DFT results

[r2SCAN+rVV10] Si(001)-(2×1) with all other surface sites capped by H, reaction PH3(g) → PH2* + H* (dissociative adsorption) at neighbouring atoms of two dimers in one row (bare Si and bare Si), 2.36 nm² slab cell: zero-point correction to E_a from the adsorbed state = -0.09 eV, ZPE correction to the transition state energy, referenced to the separated reactants = 0.00 eV, zero-point correction to E_ads before reaction = 0.08 eV, zero-point energy correction to the reaction energy from the separated reactants to the product = 0.05 eV